chalcopyrite MgSiAs2 / r²SCAN / electronic dielectric constant: 8.68